{"compound": "delta′-niobium(III) nitride", "space_group": "#194", "system": "Rh-on-Nb substitution, 1 out of 18", "method": "DFT (r2SCAN)", "energy of substitution [eV]": 3.9}
{"compound": "rhombohedral C2TaTi", "space_group": "#166", "method": "DFT (r2SCAN)", "near-Fermi-level density of states (DOS, window half-width ≈ 0.4 eV) [states/eV per atom]": 0.265}
{"compound": "trigonal O6Pt2Ru", "space_group": "#162", "method": "rVV10", "ΔH_f [eV/atom]": -0.7}
{"compound": "tetragonal AuLa2LiO2Te2", "space_group": "#115", "system": "F-on-O substitution (site 2 of 2), 1 out of 8", "method": "SevenNet-l3i5 (machine-learned potential)", "energy of substitution [eV]": -0.4}